Calculated properties

Crystal, Theory, Remark, Result
hexagonal NbSe2(0001)/tetragonal ZrO2(001), r2SCAN+rVV10, this method failed a lab check: work of separation, interface separation energy 0.301 J/m^2
hexagonal ZnO(0001)A/trigonal MgBr2(0001), r2SCAN+rVV10, -, interface separation energy 0.582 J/m^2; shortest nearest-neighbor distance across the interface 1.93 Å; interfacial dipole shift -0.876 eV
SrGe–Ge(111) interface, r2SCAN with HSE06 band edges, -, electron Schottky barrier 0.744 eV; hole Schottky barrier -0.0913 eV
"rock-salt LiF(100) deposited on cubic CaS(100), fit 2", r2SCAN+rVV10 with HSE06 band edges, -, valence band discontinuity ΔEv (positive if higher in LiF) -4.67 eV; conduction band discontinuity ΔEc (positive if higher in LiF) 3.78 eV